DFT results

Task: estimate the r2SCAN+rVV10 result for GeSiS4 (P2_1/c).
Answer: modulus of rigidity (G) 8 GPa and Young modulus 21 GPa

Task: estimate the r2SCAN+rVV10 result for TeSeO4 (Cc).
Answer: modulus of rigidity (G) 26 GPa and Young modulus 64 GPa

Task: estimate the r²SCAN result for InRu5Hf4 (R-3m).
Answer: modulus of rigidity (G) 102 GPa and Young modulus 262 GPa

Q: What does r²SCAN give for LaZnB5O10 (lanthanum zinc pentaborate) (P2_1/c)?
A: The modulus of rigidity (G) is 74 GPa and the Young modulus is 192 GPa.

Q: What does r²SCAN give for afwillite (Ca3Si2O6(OH)2·2H2O)?
A: The modulus of rigidity (G) is 35 GPa and the Young modulus is 92 GPa.

Task: estimate the r2SCAN+rVV10 result for Sc4CSb2 (I4/mmm).
Answer: modulus of rigidity (G) 48 GPa and Young modulus 122 GPa

Q: What does r²SCAN give for Ga2Ir3Y (P6/mmm)?
A: The modulus of rigidity (G) is 97 GPa and the Young modulus is 249 GPa.

Task: estimate the r2SCAN+U+rVV10 result for MoTaCa2O6 (P2_1/c).
Answer: modulus of rigidity (G) 90 GPa and Young modulus 230 GPa